Calculations on the VPt₃/GaAs(100) contact with DFT (r2SCAN) yield an interface energy of 0.52 J/m².
Calculations on the HfSi/Si(110) contact, with Er segregation with DFT (r2SCAN) yield an interface energy of 0.63 J/m².
Calculations on the Sc₃CoC₄/Ga₂AsSb(001) contact with DFT (r2SCAN) yield an interface energy of -0.18 J/m².
With DFT (r2SCAN), we obtain for Rh2Si on InAlAs2(001) an interface energy of 1.06 J/m².
With DFT (r2SCAN), we obtain for LaGa2 on GaAs(001) an interface energy of 0.23 J/m².
With DFT (r2SCAN), we obtain for the Pt₃Sn/AlGaN₂(101̄0) contact an interface energy of 1.80 J/m².
Calculations on Pt3Ga on Si(110) with DFT (r2SCAN) yield an interface energy of -1.24 J/m².
Calculations on Al on AlGaN2(10-10) with DFT (r2SCAN) yield an interface energy of -3.29 J/m².
With DFT (r2SCAN), we obtain for the IrSi/Si(100) contact, with Ag segregation an interface energy of 1.27 J/m².
Calculations on the IrO₂/GaN(101̄0) contact with DFT (r2SCAN) yield an interface energy of 0.40 J/m².
With DFT (r2SCAN), we obtain for the TaB/3C-SiC(110) contact an interface energy of 2.94 J/m².
Calculations on the AuCu₃/GaN(101̄0) contact with DFT (r2SCAN) yield an interface energy of 1.79 J/m².
With DFT (r2SCAN), we obtain for the Ir₂Si/Si(100) contact an interface energy of 0.06 J/m².
With DFT (r2SCAN), we obtain for the Ta₂C/CdSe(0001) contact an interface energy of 0.64 J/m².
With DFT (r2SCAN), we obtain for the Ni₄B₃/InGaP₂(001) contact an interface energy of 0.97 J/m².
Calculations on the ZrSi/Si(100) contact, with S segregation with DFT (r2SCAN) yield an interface energy of 1.27 J/m².
Calculations on the NiSi/Si(110) contact, with Er segregation with DFT (r2SCAN) yield an interface energy of 0.75 J/m².
With DFT (r2SCAN), we obtain for the PtGe₂/Si(100) contact an interface energy of 0.45 J/m².
With DFT (r2SCAN), we obtain for the Pd₅B₂/Si(110) contact an interface energy of -0.43 J/m².
Calculations on La3S4 on Si(001) with DFT (r2SCAN) yield an interface energy of 0.91 J/m².
With DFT (r2SCAN), we obtain for the Hf₂Si/Si(110) contact, with Sb segregation an interface energy of 1.10 J/m².
Calculations on the Zr₅Pb₃/GaN(0001̄) contact with DFT (r2SCAN) yield an interface energy of 0.23 J/m².
Calculations on the WIr/AlGaN₂(101̄0) contact with DFT (r2SCAN) yield an interface energy of 2.57 J/m².
With DFT (r2SCAN), we obtain for the VZn₃/6H-SiC(0001) contact an interface energy of 1.64 J/m².
Calculations on the Ca₂N/ZnO(101̄0) contact with DFT (r2SCAN) yield an interface energy of -4.28 J/m².
With DFT (r2SCAN), we obtain for the NiAs/O-terminated diamond(100) contact an interface energy of -0.71 J/m².
Calculations on Zr2Ni on InAlAs2(001) with DFT (r2SCAN) yield an interface energy of -0.30 J/m².
With DFT (r2SCAN), we obtain for IrGe on ZnS(001) an interface energy of 1.44 J/m².
With DFT (r2SCAN), we obtain for the MoSi₂/Ga₂AsP(110) contact an interface energy of 1.90 J/m².
With DFT (r2SCAN), we obtain for the LaSi/ZnO(0001) contact an interface energy of -3.90 J/m².
Calculations on the Zr/BAs(110) contact with DFT (r2SCAN) yield an interface energy of -1.27 J/m².
With DFT (r2SCAN), we obtain for the Mg₅Ga₂/Ge(110) contact an interface energy of 0.50 J/m².